At the r2SCAN with HSE06 band edges level, Th on Na's site in K3NaTh2O6 (space group C2/c) (in the growth that favours it most) shows a formation energy with Fermi level in mid gap of 0.51 eV.
According to r2SCAN+rVV10 with HSE06 band edges, S on P's site in monoclinic GeP (space group C2/m) (site 4i at 0.04 0 0.33, in the growth that favours it most) (remark: further charges may be stable) has a formation energy with Fermi level in mid gap of 0.95 eV.
According to r2SCAN+rVV10 with HSE06 band edges, O on Br's site in BaThBr6 (space group Pmma) (site 4i at 0.07 0 0.86, in the growth that favours it most) has a formation energy with Fermi level in mid gap of 0.84 eV.
At the r2SCAN+rVV10 with HSE06 band edges level, v_O in SI2O6 (space group C2/c) (8f site at (0.22, 0.49, 0.14), in equilibrium with the host's decomposition products) shows a formation energy with Fermi level in mid gap of 0.66 eV.
According to r2SCAN with HSE06 band edges, Co on Li's site in LiCa7Ge3H3 (space group Pnma) (in the growth that favours it most) (remark: further charges may be stable) has a formation energy with Fermi level in mid gap of 0.99 eV.
According to r2SCAN with HSE06 band edges, v_Ga in CuAu-I Ga0.5Al0.5As (under the most favorable growth conditions for the defect) (remark: further charges may be stable) has a formation energy with Fermi level in mid gap of 2.58 eV.
According to r2SCAN+rVV10 with HSE06 band edges, v_Sr in radium strontium selenide Ra2SrSe3 (space group P-3m1) (under the most favorable growth conditions for the defect) has a formation energy with Fermi level in mid gap of 1.54 eV.
According to r2SCAN with HSE06 band edges, Zn_Si in sinoite (Si2ON2) (under the most favorable growth conditions for the defect) has a formation energy with Fermi level in mid gap of 2.94 eV.
At the r2SCAN with HSE06 band edges level, v_Sn in Zn2SnSiP4 (space group I-4) (under the most favorable growth conditions for the defect) (remark: further charges may be stable) shows a formation energy with Fermi level in mid gap of 2.75 eV.
At the r2SCAN with HSE06 band edges level, Fe vacancy in Ti2FePtSb2 (space group I-42d) (in the growth that favours it most) shows a formation energy with Fermi level in mid gap of 1.26 eV.
At the r2SCAN+rVV10 with HSE06 band edges level, v_Sc in CuScSb2S5 (space group Cmc21) (under the most favorable growth conditions for the defect) (remark: further charges may be stable) shows a formation energy with Fermi level in mid gap of 1.34 eV.
According to r2SCAN+rVV10 with HSE06 band edges, Al_Mg in magnesium zinc telluride MgZn2Te3 (space group Cc) (under the most favorable growth conditions for the defect) has a formation energy with Fermi level in mid gap of 0.18 eV.
According to r2SCAN with HSE06 band edges, N_i in yttrium tungsten nitride YWN3 (space group C2/c) (under the most favorable growth conditions for the defect) (remark: further charges may be stable) has a formation energy with Fermi level in mid gap of 3.61 eV.
At the r2SCAN+rVV10 with HSE06 band edges level, v_Ca in strontium calcium phosphide Sr2CaP2 (space group Ibam) (under the most favorable growth conditions for the defect) (remark: further charges may be stable) shows a formation energy with Fermi level in mid gap of 1.27 eV.
At the r2SCAN+rVV10 with HSE06 band edges level, Si_Ga in ordered GaSb0.75As0.25 (space group I-42m) (under the most favorable growth conditions for the defect) shows a formation energy with Fermi level in mid gap of 0.72 eV.
According to r2SCAN+rVV10 with HSE06 band edges, K_Ba in barium yttrium copper selenide BaYCuSe3 (space group Cmcm) (under the most favorable growth conditions for the defect) has a formation energy with Fermi level in mid gap of -0.38 eV.